DFT results

With DFT (r2SCAN), we obtain for As₂CrZr [P3̄m1] a V/N of 18.8 A^3/atom.
Calculations on thortveitite-type Ge₂O₇Sc₂ with rigid-ion Morse (force field) yield a V/N of 12.6 A^3/atom.